Calculated properties

6R-TaS$_2$, I replacing S (I$_{S}$) (site 1 of 4), 25% I doping by DFT-LDA -> N(E) within ~0.4 eV of E$_F$ 0.562 states/eV per atom
HfZrCSb (P-3m1), neutral Hf vacancy, 32-atom cell by HSE -> N(E) within ~0.4 eV of E$_F$ 0.401 states/eV per atom
A15 W$_3$Si, Zn replacing Si (Zn$_{Si}$), 1-in-8 replacement by HSE12s -> N(E) within ~0.4 eV of E$_F$ 0.356 states/eV per atom
Ti4Si3Ge (P2/m), As substituting for Si (site 1 of 3), 8.33% As by r²SCAN -> N(E) within ~0.4 eV of E$_F$ 0.536 states/eV per atom
niobium sulfide Nb$_5$S$_2$ (P$\bar{1}$), neutral interstitial C (C$_{i}$), 28-atom host supercell by r2SCAN+D3(BJ) -> N(E) within ~0.4 eV of E$_F$ 0.646 states/eV per atom
intermetallic Mg$_2$Pd$_4$AuBi (R$\bar{3}$m) by r²SCAN -> N(E) within ~0.4 eV of E$_F$ 0.372 states/eV per atom
intermetallic Sr$_7$Au$_3$ (P6$_3$mc) by GGA-PBEsol -> N(E) within ~0.4 eV of E$_F$ 0.812 states/eV per atom
HfTa3N6 (P21/m), neutral N vacancy (site 5 of 6), 40-atom cell by HSE -> N(E) within ~0.4 eV of E$_F$ 0.153 states/eV per atom
calcium bismuth antimonide Ca$_2$BiSb$_2$ (C2/m) by GGA-PBEsol -> N(E) within ~0.4 eV of E$_F$ 0.427 states/eV per atom
cobalt palladium silicide CoPdSi$_4$ (R$\bar{3}$m) by OFR2 -> N(E) within ~0.4 eV of E$_F$ 0.204 states/eV per atom
intermetallic Pd$_2$CuSn (P4/mmm), neutral Sn antisite on the Cu site (Sn$_{Cu}$), 32-atom host supercell by r²SCAN -> N(E) within ~0.4 eV of E$_F$ 0.427 states/eV per atom
ordered Zr$_{0.5}$Ti$_{0.5}$N (P4mm) by HSE -> N(E) within ~0.4 eV of E$_F$ 0.315 states/eV per atom
epsilon-TiO, Mg replacing Ti (Mg$_{Ti}$) (6-fold site), 1-in-18 replacement by HSE -> N(E) within ~0.4 eV of E$_F$ 0.129 states/eV per atom
palladium gold bismuth antimonide Pd$_3$AuBi$_6$Sb$_2$ (R$\bar{3}$), Hg replacing Au (Hg$_{Au}$), 1-in-4 replacement by optB88-vdW -> N(E) within ~0.4 eV of E$_F$ 0.443 states/eV per atom
In4HgTe3 (P2/c) by vdW-DF2 -> N(E) within ~0.4 eV of E$_F$ 0.380 states/eV per atom
La$_2$Ni$_4$GeSb$_3$ (P$\bar{4}$m2), Bi replacing Sb (Bi$_{Sb}$) (4-fold site), 1-in-12 replacement by r²SCAN -> N(E) within ~0.4 eV of E$_F$ 0.522 states/eV per atom